{"formula": "CdZnI4", "sg": "P-43n", "xc": "r2SCAN meta-GGA", "ρ [g/cm³]": 3.57, "energy above the lowest-energy combination of other phases [meV per atom]": 18, "cohesion energy [eV/atom]": 1.96}
{"formula": "Hf8O15", "sg": "Imm2", "xc": "r²SCAN with independent particles and G0W0's gap, at long wavelengths", "long-wavelength birefringence in the independent-particle approximation": 0.115, "long-wavelength refractive index (IPA)": 2.23}
{"formula": "B2BeO4", "sg": "P-1", "xc": "Boltzmann equation in r²SCAN", "coherence fraction κC/(κP + κC) at 300 K from r2SCAN BTE calculations [%]": 0.59, "κL anisotropy (max/min) at 300 K from the r²SCAN phonon BTE": 1.74, "minimum principal component of κph(300 K) from the BTE at the r²SCAN level [W m⁻¹ K⁻¹]": 61.33, "r2SCAN Boltzmann-equation mean phonon linewidth relative to frequency at 300 K [%]": 0.30, "average κL at 300 K (BTE, r2SCAN) [W m⁻¹ K⁻¹]": 82.34}
{"formula": "Bi3In4Sb", "sg": "P4mm", "xc": "r²SCAN+rVV10", "E_f [eV/atom]": -0.03}